Calculated properties

Task: estimate the r²SCAN+rVV10 result for a (20-1)-oriented Ga7Pt4Y3 surface (C2/m, monoclinic).
Answer: work function 4.28 eV

Q: What does HSE06 give for Ag3S2Se2Ta (C2, monoclinic)?
A: The calculated least direct gap is 1.95 eV and the calculated band gap with spin-orbit coupling is 1.67 eV.

Task: estimate the r2SCAN result for CsLuS3Zn (Cmcm, orthorhombic).
Answer: electronic permittivity by r2SCAN 4.45

Q: What does r2SCAN give for a V_{Te}^× center in AsLaTe (Pnma, orthorhombic) (Te-rich regime)?
A: The defect formation energy is 3.02 eV.

Task: estimate the r²SCAN+rVV10 result for GeTe5Tl2 (P4/mbm, tetragonal).
Answer: energy of formation -0.19 eV/atom

Q: What does r2SCAN give for the (11-2) surface of HfNb6Mo2 (C2/m)?
A: The surface energy is 2.49 J/m2.

Q: What does r2SCAN give for a (100)-oriented Cr2Si6V surface (C222, orthorhombic)?
A: The work function is 4.32 eV.

Task: estimate the r²SCAN+rVV10 result for CuSi2Zr2 (C2/m, monoclinic).
Answer: shear modulus 100 GPa and Young's modulus 247 GPa